[ωB97M-V//r2SCAN+rVV10] amorphous Si3N4 surface with 4.3 NH2 nm⁻² and 4.3 NH nm⁻², reaction N-H* + Hf(MeCp)2Me2 → N-Hf(MeCp)2Me* + CH4 (Hf(MeCp)2Me2 = dimethylbis(methylcyclopentadienyl)hafnium) at a full inhibitor layer of acetic acid (bound by AcOH + NH2* → C2H3O2* + NH3; 4.3 per nm²), 1.16 nm² periodic slab model (remark: not checked against measurements; its edge-sharing tetrahedra may be unusually reactive; one patch of a glass that a learned potential made; the slab has a lower form): ETS relative to the separated reactants = 1.54 eV, reaction barrier from the adsorbed state = 2.62 eV, ΔE‡ shift of the TS level by the inhibitor (inhibited − uninhibited, best site on each) = 1.35 eV
[r2SCAN+rVV10] OH-terminated amorphous SiO2 (4.1 OH nm⁻²), reaction [C2H3O2]* + MoOCl4 → Cl* + [C2H3O2]MoOCl3 at a full inhibitor layer of acetic acid (bound by AcOH + OH* → C2H3O2* + H2O; 3.4 per nm²), 1.45 nm² periodic slab model (remark: not checked against measurements; an unconfirmed saddle; one patch of a glass that a learned potential made; the slab has a lower form): ETS relative to the separated reactants = 0.74 eV, reaction barrier from the adsorbed state = 1.75 eV
[r2SCAN+rVV10] clean (0001) surface of ruthenium, reaction Ta(NMe2)5 → Ta(NMe2)4* + NMe2* (Ta(NMe2)5 = pentakis(dimethylamido)tantalum) at a full inhibitor layer of acetic acid (bound by AcOH → C2H3O2* + ½ H2; 7.6 per nm²), less one molecule per cell,, 1.57 nm² periodic slab model (remark: not checked against measurements; a surface atom is drawn up, over an unknown barrier; from a constrained structure, not a true saddle): ETS relative to the separated reactants = 6.28 eV, reaction barrier from the adsorbed state = 6.90 eV, ΔE‡ shift of the TS level by the inhibitor (inhibited − uninhibited, best site on each) = 8.60 eV
[rev-vdW-DF2//r2SCAN+rVV10] amorphous Al2O3 with 7.2 OH per nm², reaction O-[C3H9Si]* + MoF6 → O-MoF5* + [C3H9Si]F at a full inhibitor layer of (dimethylamino)trimethylsilane (bound by SiMe3(NMe2) + H* → SiC3H9* + C2H7N; 2.7 per nm²), 1.11 nm² cell (remark: not checked against measurements; one patch of a glass that a learned potential made; the slab has a lower form): ETS relative to the separated reactants = 0.74 eV, reaction barrier from the adsorbed state = 1.10 eV, ΔEr for forming the adsorbed products from the non-interacting reactants = -0.85 eV, reaction energy between isolated reactants and isolated products = -1.06 eV
[rev-vdW-DF2//r2SCAN+rVV10] clean (111) surface of copper, reaction HfI4 → HfI3* + I* at a full inhibitor layer of 3-hexyne (bound by hexyne → C6H9* + ½ H2; 2.7 per nm²), 1.48 nm² periodic slab model (remark: not checked against measurements; the inhibitors move aside, over an unknown barrier): ETS relative to the separated reactants = -0.80 eV, reaction barrier from the adsorbed state = 0.24 eV, ΔE‡ shift of the TS level by the inhibitor (inhibited − uninhibited, best site on each) = 1.17 eV, ΔEr for forming the adsorbed products from the non-interacting reactants = -0.88 eV
[rev-vdW-DF2//r2SCAN+rVV10] clean (110) surface of tungsten, reaction [C2H5O]* + Ru(EtCp)2 → EtCp* + [C2H5O]Ru(EtCp) (Ru(EtCp)2 = bis(ethylcyclopentadienyl)ruthenium) at a full inhibitor layer of ethanol (bound by EtOH → C2H5O* + ½ H2; 6.7 per nm²), less one molecule per cell,, 1.48 nm² periodic slab model (remark: not checked against measurements; an inhibitor lifts off the surface, over an unknown barrier; includes a rearrangement of the surface; the reference layer relaxed to a lower form; the top may be a constrained point on the way into the layer): ETS relative to the separated reactants = 2.71 eV
[ωB97M-V//r2SCAN+rVV10] OH-terminated amorphous HfO2 (6.7 OH nm⁻²), reaction [C2H3O2]* + Ru(EtCp)2 → EtCp* + [C2H3O2]Ru(EtCp)* (Ru(EtCp)2 = bis(ethylcyclopentadienyl)ruthenium) at a full inhibitor layer of acetic acid (bound by AcOH + OH* → C2H3O2* + H2O; 6.7 per nm²), less one molecule per cell,, 1.19 nm² periodic slab model (remark: not checked against measurements; from a constrained structure, not a true saddle; one patch of a glass that a learned potential made): ETS relative to the separated reactants = 3.98 eV, reaction barrier from the adsorbed state = 4.75 eV